Calculated properties

bare Si(001)-2×1 surface, reaction H2O(g) → OH* + H* (dissociative adsorption; OH goes to the Si atom and H to the Ge atom) at neighbouring atoms of two dimers in one row (bare Si and bare Ge), surface supercell of 2.36 nm²
functional: r2SCAN+rVV10
remark: this method missed its lab check on barriers; the path was followed in a higher electronic state
E_TS − E(separated reactants): -0.47 eV
backward reaction barrier: 1.69 eV

hexagonal niobium silicide (NbSi2) (#180), oxygen displaced off-center from the silicon lattice site
functional: r2SCAN + defect scattering theory
remark: not checked against measurements
orientationally averaged specific residual resistivity (dilute limit): 73.3 μΩ cm per at.%
residual resistivity increase per at.% of defects along [100], dilute limit: 77.7 μΩ cm per at.%
c-axis residual resistivity per atomic percent in the dilute limit: 64.6 μΩ cm per at.%

amorphous InGaZnO4 with 6.9 OH per nm², surface O atom (bonded to H and Ga, and to Zn of the adsorbate; donating an H bond to O; 0.2 Å above the adsorbate-free surface's top heavy atom) beside intact adsorbed ZnMe2, coverage 0.86 per nm²
functional: r2SCAN+rVV10
remark: one small patch, and a learned potential made the glass; the surface is metastable, as it has a lower form
interatomic distance between bonded O and H atoms: 0.98 Å
interatomic distance between bonded O and Ga atoms: 1.81 Å
length of the O-Zn bond to the adsorbed species: 2.12 Å
d(H···O) of the donated H-bond: 1.89 Å

Si(100)-(2×1), with one Cl on each dimer atom, etch step (*Si)2(*SiCl)Si• + CF4(g) → (*Si)2(*SiCl)SiF + CF3(g) (the dangling bond taking F from CF4), 1.18 nm² cell
functional: transition-state theory on r2SCAN+rVV10
remark: this method missed its lab check on barriers; semilocal DFT tends to lower or remove radicals' barriers
log₁₀ of the barrier-crossing rate (s⁻¹ per free site) from the gas phase at 25 °C and 1 Torr: -13.1
log₁₀ of the barrier-crossing rate (s⁻¹ per free site) from the gas phase at 250 °C and 1 Torr: -5.9
log₁₀ of the barrier-crossing rate (s⁻¹ per free site) from the gas phase at 600 °C and 1 Torr: -1.9
decadic logarithm of the barrier-crossing rate constant in s⁻¹ from the adsorbed state at 25 °C: -5.5
decadic logarithm of the barrier-crossing rate constant in s⁻¹ from the adsorbed state at 250 °C: 2.5

Sc-doped wurtzite AlN with Sc on 41.7% of cation sites, (0001)-oriented film at +3% epitaxial strain, biaxial, one Al28Sc20N48 special quasirandom structure, uniform switching through the hexagonal layered (h-BN-type) phase
functional: DFT-PBEsol
c-axis spontaneous polarization, half the polarization change on switching: 52.1 μC cm⁻²

dissociative electron attachment to gas-phase CBr3 yielding Br⁻ and CBr2
functional: ωB97M-V//ωB97X-D3(BJ)
remark: not checked against measurements
thermochemical onset at 0 K: -1.00 eV

additional Cl atom in a-Ta36Si14N50, in one cell, at the most stable site, with nearby atoms Ta 2.52, Ta 2.54, Ta 2.75, N 2.84, Ta 2.86, N 2.87, N 2.88 Å away
functional: DFT-r2SCAN
remark: a most stable site has a host atom moved to another place, and a lower one may have been missed; a learned potential made the glass
q_Bader(Cl): -0.71 e
approximate volume change per added Cl atom: 18.0 Å³
largest displacement of any host atom (here N): 2.55 Å

vacuum-separated Hf0.5Zr0.5O2 (110) slab containing 8 cation planes and constructed from the non-centrosymmetric orthorhombic structure (space group Pca2_1), polar axis along c, alternating Hf and Zr planes, 1 HF adsorbed per 37 Å² surface cell on each side
functional: PBEsol on r2SCAN+rVV10 geometries
remark: not checked against measurements
γ_surf (mean of both faces, relative to the crystal and free HF at 0 K): 0.47 J/m²
energy with respect to the bulk monoclinic (P21/c) phase and isolated HF at 0 K: 191.5 meV per cation
energy of the parent bulk crystal relative to the bulk monoclinic (P21/c) phase: 55.8 meV per cation
energy of adsorption on the initially bare film, per HF (negative when energetically favoured): -2.570 eV

vacuum-separated ZrO2 (001) slab containing 6 cation planes and constructed from the non-centrosymmetric orthorhombic structure (space group Pca2_1), P ∥ c, 1×2 supercell of area 53 Å², 2 OH⁻/H⁺ adsorbate pairs on the +/− polar faces, 1 Sr on Zr sites plus 1 V_O, dopants in the first cation layer at the − face
functional: LDA on r2SCAN+rVV10 geometries
remark: not checked against measurements; sensitive to the arrangement of H
vacuum-level step change ΔΔE_vac (doped minus undoped, positive minus negative side of the polarisation): -0.75 eV

chlorinated monoclinic HfO2(-111), with 9.2 Cl per nm², top Hf atom (originally bonded to 4 O and 3 Cl) carrying 1 HCOO (the surface has 1 Cl fewer), 1.31 nm² cell
functional: r2SCAN+rVV10
remark: a state may be metastable; includes the strain of a crowded layer
Bader charge on Hf: 2.56 e
total ligand charge by Bader partitioning: -0.71 e
distance the Hf atom is displaced outwards: 2.66 Å
bond length from the Hf atom to its nearest bonded surface atom: 2.07 Å
N_b(Hf–surface), remaining: 2

In-doped wurtzite AlN with In on 16.7% of cation sites, (0001) film, biaxial strain ε = +1%, one quasi-random cation arrangement in an Al40In8N48 cell
functional: DFT-PBEsol
remark: not checked against measurements
c-axis longitudinal speed of sound under open-circuit conditions: 9.13 km/s

α-quartz SiO2 (P3221), F on O's site, net spin 1 μB at charge 0 and 0 μB at charge -1, in a metastable form at charge 0
functional: DFT-r2SCAN
remark: one charge is never the lowest (negative U); it has rearranged away from the named sites; one vibration describes it poorly; such values missed their lab check
Huang–Rhys S of the final charge state 0 after a vertical transition at the geometry of charge state -1: 100
effective phonon frequency ħΩ for charge state 0 in the 0/-1 configuration coordinate diagram: 23 meV
Huang–Rhys S of the final charge state -1 after a vertical transition at the geometry of charge state 0: 78
effective phonon frequency ħΩ for charge state -1 in the 0/-1 configuration coordinate diagram: 35 meV
PL band width W(0 K) for hole capture by the -1 state: 0.61 eV

single Fe atom on unsupported 1H-phase TaS2 monolayer with one substitutional O at an upper-face S site
functional: RPBE on rev-vdW-DF2 geometries
remark: the same calculation in r2SCAN+rVV10 missed its lab check; the path crosses beside the opening
relative energy of the permeation transition state (reference: isolated atom): -1.05 eV
energy relative to an adatom on the pristine sheet at the transition state for passing through: 2.50 eV

t-HfO2:Sr (P42/nmc) with 3.12% Sr on the cation sublattice and 1.56% charge-compensating V_O on the O sublattice, +3% biaxial strain relative to the polar phase's (111) plane, lowest-energy orientation for this phase, one Hf31SrO63 SQS cell
functional: r2SCAN+rVV10
remark: this method missed its lab check; the tetragonal cell is distorted, and is tetragonal only on average
energy relative to the polar orthorhombic Pca2_1 film: 14.8 meV per formula unit

elementary step CHNH2* + * → NH2* + CH* on Si-terminated NiSi2(111)
functional: RPBE//rev-vdW-DF2
remark: not checked against measurements
ΔE_r (each adsorbed species calculated separately): -0.37 eV

Fe_6/ML-MoS2 (ML = monolayer), putative global minimum, unreacted with the surface
functional: HSE06+D3(BJ)//r2SCAN+rVV10
remark: the same calculation in r2SCAN+rVV10 missed its lab check; rests on an intact structure that is metastable against reacting with the surface; the program warned about an electronic state; its magnetic state differs between methods; the flat form isn't level
energy required to break up into separate 4- and 2-atom clusters on the surface: 2.25 eV

gaseous TiOCl, name: chlorooxotitanium
functional: CCSD(T)//ωB97X-D3(BJ)
remark: not checked against measurements
IE_v: 8.33 eV
adiabatic ionisation energy: 7.83 eV
vertical EA: 1.42 eV
EA (adiabatic): 1.55 eV
vertical photodetachment energy of the anion: 1.58 eV

gas-phase silylation Rh(C2H4)2Cp + SiH4 → Rh(C2H4)2(SiH3) + CpH
functional: transition-state theory with Eckart tunneling on PBE0-D3(BJ)//ωB97X-D3(BJ)
remark: not checked against measurements; a lower saddle may exist
log10 of the high-pressure-limit rate constant (cm³ molecule⁻¹ s⁻¹) at 100 °C: -32.8
log10 of the high-pressure-limit rate constant (cm³ molecule⁻¹ s⁻¹) at 200 °C: -28.7
log10 of the high-pressure-limit rate constant (cm³ molecule⁻¹ s⁻¹) at 300 °C: -26.0
log10 of the high-pressure-limit rate constant (cm³ molecule⁻¹ s⁻¹) at 400 °C: -24.0

t-ZrO2, hydrogen-on-oxygen substitution
functional: DD-RSH-CAM
remark: the carriers may be the host's own; this method missed its lab check
(3+/+) CTL above the VBM: 3.98 eV
(3+/+) CTL below the CBM: 2.68 eV
(+/-) CTL above the VBM: 5.74 eV
(+/-) CTL below the CBM: 0.93 eV

the reaction Co(CH2CHCH2)(CO)3* → Co(CH2CHCH2)(CO)2* + CO* on Co/Si-terminated CoSi(100) precovered with 3.8 CO per nm², 1.56 nm² cell
functional: rev-vdW-DF2
remark: this method puts whole depositions too far uphill; an adsorbed state may be short-lived
ΔE_r (each adsorbed species calculated separately): -1.81 eV

free pair of neutral helium and oxygen atoms, most stable electronic state found, E = 0 for the dissociated atoms
functional: scalar-relativistic ωB97M-V
remark: not checked against measurements
interaction energy ΔE_int at 0.25 Å: 275.1 eV
interaction energy ΔE_int at 0.3 Å: 178.4 eV
interaction energy ΔE_int at 0.35 Å: 117.9 eV
interaction energy ΔE_int at 0.4 Å: 78.92 eV
interaction energy ΔE_int at 0.45 Å: 53.36 eV
interaction energy ΔE_int at 0.5 Å: 36.37 eV

gaseous WH5, name: tungsten pentahydride
functional: ωB97M-V without VV10//ωB97X-D3(BJ)
net dipole moment: 1.26 D

ZrO2 (polar orthorhombic, No. 29) doped with Lu and Nb on 6.25% and 6.25% of the cation sites respectively, 0 GPa, Zr28Lu2Nb2O64 quasirandom supercell, single configuration
functional: DFT-PBEsol
remark: not checked against measurements
polycrystalline bulk modulus in the Hill approximation: 202 GPa
Hill average of the shear modulus, μ_H: 101 GPa

wurtzite Al0.67Sc0.33N with germanium substituted on 18.8% of cation sites and a compensating cation-vacancy concentration of 6.25% of cation sites, 0 GPa, Al20Sc16Ge9N48 quasirandom supercell, single configuration, one polar domain
functional: DFT-PBEsol
remark: not checked against measurements
stress-form piezoelectric constant (e33): 2.65 C m⁻²
stress-form piezoelectric constant (e31): -0.52 C m⁻²
stress-form piezoelectric constant (e15): -0.23 C m⁻²
e31,f piezoelectric coefficient of a substrate-clamped film: -2.16 C m⁻²